Simulation summary

r2SCAN meta-GGA run on (100) FeCoPtNi surface in I-4m2, 7.3 Å slab finished: computed band gap = 0.0 eV
DFT (PBEsol) run on HfZrO in P2/m finished: bulk modulus = 175 GPa
DFT-LDA run on (11-20) LaSF surface in P-6m2, 8.2 Å slab finished: ionization potential = 5.6 eV
r2SCAN+D3(BJ)-ATM run on PdCuSn4 in Fmmm, neutral Cu antisite on the Sn site (Cu(Sn)), 24-atom simulation cell finished: density of states within about 0.4 eV of the Fermi level = 0.392 states/eV per atom
HISS run on zinc-blende ZnPo finished: computed widest gap near the Fermi level = 0.759 eV, computed gap between filled and empty levels = 0.759 eV
DFT (PBEsol) run on PbSn4Se5 in C2/m, (100) surface, 12.2 Å film (remark: doubtful: the cells may differ in a second way, such as a distortion that only some of them made, so their differences needn't come from the stated change) finished: electron affinity = 4.2 eV
DFT (PBEsol) run on (110) FeIr8 surface in I4/mmm, 11.4 Å slab finished: net magnetic moment = 0.2 μB per atom
HSE06 hybrid DFT run on IrRh2In4, thin film exposing the (10-11) face, ≈8-Å-thick layer, indices in the ordered crystal's lattice basis finished: density of states within about 0.2 eV of the Fermi level = 0.441 states/eV per atom